First-principles data

4H-SiC (space group P63mc), B on C's site next to P on Si's site, 4H polytype, charge +1, spin 1/2, on the quasi-cubic site of C and the quasi-cubic site of Si, about C1 symmetry, nucleus: Si with 3 C at 1.87 to 1.91 Å and 1 B at 2.00 Å, 2.0 Å from the atom with the most spin by PBEsol on HSE06 geometries (remark: the isotropic part lacks core polarization) -> isotropic ²⁹Si hyperfine coupling a -4.26 MHz, axial ²⁹Si hyperfine coupling b (A∥ = a + 2b) -8.40 MHz